PET-MAD-S 1.6 (machine-learned potential) predicts that the Sc3Ga4Ge2(10-10) surface (space group P-62m, no. 189) (17.8 Å thick film) has a surface energy of 0.9 J/m2. AM05 gives the (11-20) surface of Hf2NbMoC4 (space group R3m) (8.0 Å film) (remark: doubtful: it includes the strain energy of another functional's geometry) a surface energy of 3.4 J/m2.